r2SCAN+rVV10 predicts that the etch step (*Si)2(*SiH)SnF + HF(g) + H2O(g) → (*Si)(*SiH)SnF2 + *SiH + H2O(g) (HF breaking the Sn-Si back bond, with H2O as the proton's relay; Sn in place of the reacting Si atom) on dimer-reconstructed Si(100)-(2×1) surface with each dimer atom capped by one H (surface area of 1.18 nm² per cell) has a r(Sn-F) at the TS, bond formed of 2.01 Å, a r(O-H) at the TS, bond formed of 1.01 Å, a r(Si-H) at the TS, bond formed of 1.77 Å, a fluorine-hydrogen distance in the transition-state geometry, for the bond that breaks of 1.49 Å, an oxygen-hydrogen distance in the transition-state geometry, for the bond that breaks of 1.30 Å and a tin-silicon distance in the transition-state geometry, for the bond that breaks of 3.03 Å.